{"compound": "BaAu₆Ga", "space_group": "R3̄m", "method": "r2SCAN meta-GGA", "magnitude of CQ(Ga) [MHz]": 62.3, "max. NQR freq. (Ga) [MHz]": 31.2}
{"compound": "Mo4ZnAlC2", "space_group": "P-6m2", "method": "r2SCAN meta-GGA", "magnitude of CQ(Al) [MHz]": 13.8, "max. NQR freq. (Al) [MHz]": 4.15, "electric field gradient Vzz at C [×10²¹ V/m²]": -0.02}
{"compound": "Sr₂CaSn₅", "space_group": "Cmcm", "method": "r2SCAN meta-GGA", "magnitude of CQ(Ca) [MHz]": 0.723, "max. NQR freq. (Ca) [MHz]": 0.152}
{"compound": "NaOH", "space_group": "Pbcm", "method": "r2SCAN meta-GGA", "magnitude of CQ(O) [MHz]": 8.53, "max. NQR freq. (O) [MHz]": 2.56, "electric field gradient Vzz at H [×10²¹ V/m²]": 4.38, "asymmetry parameter η of the H EFG tensor": 0.01, "magnitude of CQ(H) [MHz]": 0.303, "max. NQR freq. (H) [MHz]": 0.228}
{"compound": "RbCuScSe₃", "space_group": "P2₁/m", "method": "r2SCAN+rVV10", "magnitude of CQ(Cu) [MHz]": 25.1, "max. NQR freq. (Cu) [MHz]": 14.4, "electric field gradient Vzz at Sc [×10²¹ V/m²]": 1.07, "asymmetry parameter η of the Sc EFG tensor": 0.70, "magnitude of CQ(Sc) [MHz]": 5.72, "max. NQR freq. (Sc) [MHz]": 1.16}
{"compound": "SrAuAl", "space_group": "P2₁3", "method": "r2SCAN meta-GGA", "magnitude of CQ(Al) [MHz]": 13.0, "max. NQR freq. (Al) [MHz]": 3.90}
{"compound": "CaPtCuGa₂", "space_group": "P4/nmm", "method": "r2SCAN meta-GGA", "magnitude of CQ(Cu) [MHz]": 21.0, "max. NQR freq. (Cu) [MHz]": 10.5}
{"compound": "Ba₂Eu₂Sb₂O", "space_group": "I4/mmm", "method": "r2SCAN+rVV10", "magnitude of CQ(Eu) [MHz]": 421, "max. NQR freq. (Eu) [MHz]": 126, "electric field gradient Vzz at Sb [×10²¹ V/m²]": -0.74, "asymmetry parameter η of the Sb EFG tensor": 0.00, "magnitude of CQ(Sb) [MHz]": 9.67, "max. NQR freq. (Sb) [MHz]": 2.90}
{"compound": "TiPd3Zn", "space_group": "C2/c", "method": "r2SCAN meta-GGA", "magnitude of CQ(Zn) [MHz]": 6.85, "max. NQR freq. (Zn) [MHz]": 1.93}
{"compound": "Cu₂CrSiS₄", "space_group": "I4̄2m", "method": "r2SCAN meta-GGA", "magnitude of CQ(S) [MHz]": 14.8, "max. NQR freq. (S) [MHz]": 7.41}
{"compound": "CsKSiTe₂S", "space_group": "P1̄", "method": "r2SCAN+rVV10", "magnitude of CQ(S) [MHz]": 22.2, "max. NQR freq. (S) [MHz]": 11.6}
{"compound": "SrAg₂ZnSn", "space_group": "Imm2", "method": "r2SCAN meta-GGA", "magnitude of CQ(Zn) [MHz]": 7.12, "max. NQR freq. (Zn) [MHz]": 2.05, "electric field gradient Vzz at Sn [×10²¹ V/m²]": -7.11, "asymmetry parameter η of the Sn EFG tensor": 0.72}
{"compound": "Ba₂LaFe₃O₉", "space_group": "P3̄m1", "method": "r2SCAN+U", "magnitude of CQ(La) [MHz]": 35.3, "max. NQR freq. (La) [MHz]": 7.56}
{"compound": "quadruple perovskite SrCu₃Fe₄O₁₂", "space_group": "Im3̄", "method": "r2SCAN+U", "magnitude of CQ(Cu) [MHz]": 74.3, "max. NQR freq. (Cu) [MHz]": 37.3, "electric field gradient Vzz at Fe [×10²¹ V/m²]": -1.91, "asymmetry parameter η of the Fe EFG tensor": 0.41, "electric field gradient Vzz at O [×10²¹ V/m²]": -10.8, "asymmetry parameter η of the O EFG tensor": 0.40}
{"compound": "La₂NCl₃", "space_group": "Ibam", "method": "r2SCAN meta-GGA", "magnitude of CQ(N) [MHz]": 0.335, "max. NQR freq. (N) [MHz]": 0.257}
{"compound": "SrNiIn₃", "space_group": "Pnma", "method": "r2SCAN meta-GGA", "magnitude of CQ(Ni) [MHz]": 6.44, "max. NQR freq. (Ni) [MHz]": 3.22}
{"compound": "LiMnO₂", "space_group": "Pmmn", "method": "r2SCAN+U", "magnitude of CQ(Mn) [MHz]": 9.19, "max. NQR freq. (Mn) [MHz]": 2.62}
{"compound": "Bi₂Ga₂Al₂O₉", "space_group": "Pbam", "method": "r2SCAN meta-GGA", "magnitude of CQ(Ga) [MHz]": 16.0, "max. NQR freq. (Ga) [MHz]": 8.30, "electric field gradient Vzz at Al [×10²¹ V/m²]": -1.68, "asymmetry parameter η of the Al EFG tensor": 0.21, "magnitude of CQ(Al) [MHz]": 5.96, "max. NQR freq. (Al) [MHz]": 1.77}
{"compound": "KEu₂TaO₆", "space_group": "C2/m", "method": "r2SCAN meta-GGA", "magnitude of CQ(Ta) [MHz]": 1676, "max. NQR freq. (Ta) [MHz]": 359}
{"compound": "Ba₆Bi₂SbN", "space_group": "P2₁/c", "method": "r2SCAN+rVV10", "magnitude of CQ(Sb) [MHz]": 83.2, "max. NQR freq. (Sb) [MHz]": 23.7, "electric field gradient Vzz at N [×10²¹ V/m²]": 0.93, "asymmetry parameter η of the N EFG tensor": 0.29, "magnitude of CQ(N) [MHz]": 0.459, "max. NQR freq. (N) [MHz]": 0.377}
{"compound": "BiAlO₃", "space_group": "Pnma", "method": "r2SCAN meta-GGA", "magnitude of CQ(Al) [MHz]": 0.260, "max. NQR freq. (Al) [MHz]": 0.070}
{"compound": "HfPt₆In", "space_group": "P4/mmm", "method": "r2SCAN meta-GGA", "magnitude of CQ(In) [MHz]": 34.2, "max. NQR freq. (In) [MHz]": 5.69}
{"compound": "TiVC", "space_group": "Pnma", "method": "r2SCAN meta-GGA", "magnitude of CQ(V) [MHz]": 1.63, "max. NQR freq. (V) [MHz]": 0.327, "electric field gradient Vzz at C [×10²¹ V/m²]": 0.55, "asymmetry parameter η of the C EFG tensor": 0.86}
{"compound": "CaMnTi(PO4)3", "space_group": "Cc", "method": "r2SCAN+U", "magnitude of CQ(Mn) [MHz]": 55.0, "max. NQR freq. (Mn) [MHz]": 15.6, "electric field gradient Vzz at Ti [×10²¹ V/m²]": -0.82, "asymmetry parameter η of the Ti EFG tensor": 0.52, "magnitude of CQ(Ti) [MHz]": 4.89, "max. NQR freq. (Ti) [MHz]": 1.02}